DFT results

LDA run on ScRu2As2 (I4/mmm) (remark: doubtful: it includes the strain energy of another functional's geometry) finished: formation enthalpy = -0.49 eV atom⁻¹
WC run on MoNb2C (Cmcm) (remark: doubtful: it includes the strain energy of another functional's geometry) finished: formation enthalpy = -0.06 eV atom⁻¹
r²SCAN run on Co3Al2Se6 (R3) finished: formation enthalpy = -0.59 eV atom⁻¹
N12 run on YCrPd6 (P4/mmm) (remark: not the ground state; doubtful: it includes the strain energy of another functional's geometry) finished: formation enthalpy = -0.40 eV atom⁻¹
mBEEF run on ScInGaNiO6 (R3) (remark: doubtful: it includes the strain energy of another functional's geometry) finished: formation enthalpy = -2.10 eV atom⁻¹
PET-MAD-S 1.6 (machine-learned potential) run on Pd2AlSn (P2_1/c) finished: formation enthalpy = -0.62 eV atom⁻¹
HSE06 run on LiRhSe2 (P-3m1) finished: formation enthalpy = -0.96 eV atom⁻¹
AM05 run on IrNi3Ag6Al2 (P3m1) (remark: doubtful: it includes the strain energy of another functional's geometry) finished: formation enthalpy = 0.10 eV atom⁻¹
MACE-MPA-0 (machine-learned potential) run on Li2SrO2 (P-3m1) finished: formation enthalpy = -2.22 eV atom⁻¹
SOGGA run on La4NiPdSn8 (Cm) (remark: doubtful: it includes the strain energy of another functional's geometry) finished: formation enthalpy = -0.78 eV atom⁻¹
r2SCAN-L run on TaRhCu4 (F-43m) finished: formation enthalpy = -0.12 eV atom⁻¹
PET-MAD-S 1.6 (machine-learned potential) run on Rb2AgBiF6 (Fm-3m) finished: formation enthalpy = -2.46 eV atom⁻¹
PBEsol run on Pd3Pt3Al8 (P2/m) finished: formation enthalpy = -0.72 eV atom⁻¹
r²SCAN run on SnGe3Pb6 (Imm2) finished: formation enthalpy = 0.20 eV atom⁻¹
HSE06 run on FeNiSb (P-62m) (remark: not the ground state; doubtful: it includes the strain energy of another functional's geometry) finished: formation enthalpy = -0.02 eV atom⁻¹
PBEsol run on Ga2SbAs (Cm), Cm order with 54% unlike pairs finished: formation enthalpy = -0.18 eV atom⁻¹
r²SCAN run on La3O (R-3c) finished: formation enthalpy = -1.49 eV atom⁻¹
OFR2 run on Al3SbAs2 (P-3m1) finished: formation enthalpy = -0.18 eV atom⁻¹
HSE06 run on SrGeBr6 (R-3m) (remark: doubtful: it relaxed to a cell whose proportions differ from the given one's by over 8%) finished: formation enthalpy = -1.19 eV atom⁻¹
PET-MAD-S 1.6 (machine-learned potential) run on Nb5Mo3 (P4/mmm) finished: formation enthalpy = -0.09 eV atom⁻¹
HSE06 run on AgPd2Zn (P4/mmm), initial structure: P4/mmm finished: formation enthalpy = -0.49 eV atom⁻¹
WC run on TiNi2Al5 (I4/mmm) (remark: doubtful: it includes the strain energy of another functional's geometry) finished: formation enthalpy = -0.55 eV atom⁻¹
SCAN run on Cu4MnTe4 (I-42m) (remark: doubtful: it includes the strain energy of another functional's geometry) finished: formation enthalpy = -0.16 eV atom⁻¹
PET-MAD-S 1.6+D3(BJ) (machine-learned potential) run on K2Na3Br5 (C2/m) finished: formation enthalpy = -2.02 eV atom⁻¹
HSE06 run on Cu5RuAl6 (Cmmm) finished: formation enthalpy = -0.36 eV atom⁻¹
r2SCAN-L run on BaPtAs2 (Cmcm) (remark: doubtful: it includes the strain energy of another functional's geometry) finished: formation enthalpy = -0.89 eV atom⁻¹
BEEF-vdW run on Ni12AlSi3 (P4/mmm) finished: formation enthalpy = -0.43 eV atom⁻¹
HSE06 run on CuCd2AlTe4 (I-42m) finished: formation enthalpy = -0.54 eV atom⁻¹
r²SCAN run on YCuC (P42/mmc) finished: formation enthalpy = -0.32 eV atom⁻¹
PBEsol run on PdAu3Sn6 (P3m1) finished: formation enthalpy = -0.26 eV atom⁻¹
optB88-vdW run on NiIn4 (Im-3m) finished: formation enthalpy = 0.05 eV atom⁻¹
SCAN run on Mo4RhPt (F-43m) (remark: doubtful: it includes the strain energy of another functional's geometry) finished: formation enthalpy = 0.18 eV atom⁻¹